When Ca6CuPtAu (space group P312) is calculated with DFT (PBEsol) (remark: doubtful), the energy of mixing from Ca6Pt2Au and Ca6Cu2Au in the P-31m structure is -4.902 meV/atom.